{"formula": "SiO2(101) (α-cristobalite, 4.9 single silanols/nm²)", "case": "band of the O-H stretch of weakly hydrogen-bonded OH bonded to Si (the lower in wavenumber of 2 such; one mode per cell) at the reacting site after the step O-Hf(C5H5)(OH)2* + H2O → O-Hf(OH)3* + CpH (earlier: HfCp(NMe2)3 binds at O-H and loses NMe2 as HNMe2, then H2O replaces the grafted group's NMe2 with OH, releasing HNMe2 (twice)), lateral cell size 1.6 nm²", "xc": "DFT-PBEsol", "remark": "not checked against measurements; the product may have lower forms", "infrared intensity (per cell, field normal to the surface) [km/mol]": 1.3}